Calculated properties

optB88-vdW//rev-vdW-DF2 gives the formation of HCO* and OH* from HCOOH* on ruthenium (0001) precovered with PF₃ at an areal density of 2.9 × 10¹⁴ cm⁻² (1.02 nm² cell) (remark: the same calculation in rev-vdW-DF2 missed its lab check on clean surfaces' barriers) an intrinsic activation energy of the surface step, from the adsorbed reactant of 0.41 eV, a reverse E_a relative to isolated adsorbed products of 0.74 eV and a ΔE_a,app (covered − clean), with gas-phase reference states of 0.00 eV. optB88-vdW//rev-vdW-DF2 gives the reaction CH2CCHC* → CHCCHC* + H* on Rh(100) (remark: the same calculation in rev-vdW-DF2 missed its lab check) an intrinsic activation energy of the surface step, from the adsorbed reactant of 0.29 eV. rev-vdW-DF2 predicts that breakdown of HCOOH* into HCO* and OH* on an Ir(211) surface carrying a preadsorbed F layer of 12.8 atoms per nm² (1.09 nm² cell) (remark: this method missed its lab check on clean surfaces' barriers; the barrier may be too high, as the path starts above the reactants' lowest state; the layer rearranges into a higher form than its reference, and a lower one may exist) has an intrinsic activation energy of the surface step, from the adsorbed reactant of 1.81 eV, a transition-state level on the energy profile, with the gas-phase reactant as zero of 0.66 eV and a ΔE_a,app (covered − clean), with gas-phase reference states of 1.29 eV.